Crystal  Space group  Functional  Result
tetragonal Ti4FeIr5  P4/mmm  r2SCAN  average net Bader charge per Ti atom 1.57 e; average net Bader charge per Fe atom 0.61 e; average net Bader charge per Ir atom -1.38 e
tetragonal Mg4ZnIn4  I4/mmm  r2SCAN  B_0 48 GPa
SrCa  P4/mmm  r2SCAN  imaginary part of the dielectric constant due to interband transitions at 3 eV 1.8; imaginary part of the dielectric constant due to interband transitions at 5 eV 2.1
trigonal RbNaPuCl6  P-31c  HSE06  computed minimum direct band gap 2.99 eV
monoclinic Lu2O2(SO4) (lutetium oxysulphate)  C2/c  r2SCAN  electric field gradient V_zz at Lu 17.7 ×10²¹ V/m²; (V_xx − V_yy)/V_zz at the Lu site 0.21; magnitude of C_Q(Lu) 1491 MHz; frequency of the uppermost Lu NQR line 318 MHz; electric field gradient V_zz at S 1.17 ×10²¹ V/m²; (V_xx − V_yy)/V_zz at the S site 0.26
tetragonal Sr2Pt3InSn4  P-4m2  r2SCAN  plasma frequency 4.77 eV; Fermi velocity v_F (rms) 7.48 ×10⁵ m/s; ρλ 16.6 ×10⁻¹⁶ Ω m²; minimum plasma frequency 3.77 eV; max. plasma freq. 5.20 eV; resistivity–mean free path product along the best axis 14.1 ×10⁻¹⁶ Ω m²
hexagonal SrIr2Al9  P6/mmm  r2SCAN  cell volume per atom 19.1 Å3/atom
monoclinic NiPSe  P21/c  r2SCAN  resistivity × MFP, worst axis 29.2 ×10⁻¹⁶ Ω m²
monoclinic BaLa3Au4  Pm  r2SCAN  intensity reflection coefficient at 450 nm 33 %; intensity reflection coefficient at 550 nm 55 %; intensity reflection coefficient at 633 nm 60 %; intensity reflection coefficient at 650 nm 61 %
hexagonal MgTa2N3  P63/mcm  r2SCAN  ΔE_f -1.40 eV per atom
rhombohedral Ca2NiGa  R3m  r2SCAN+rVV10  ħω_p (intraband, unscreened) 4.57 eV; minimum unscreened plasma energy over polarizations 4.21 eV; energy of the lowest plasmon mode 4.67 eV; spectral width of the transmission window above the plasmon 0.00 eV; localised surface plasmon Q factor (−ε_1/ε_2) for 633 nm light 0.81; solar energy absorption of an opaque layer 33 %
orthorhombic Mg5Pd2Sn2  Cmce  r2SCAN  DOS(E_F) 0.41 per eV per atom